## CdSnSb2 (Pmma)
r2SCAN+rVV10 results
bulk modulus: 43 GPa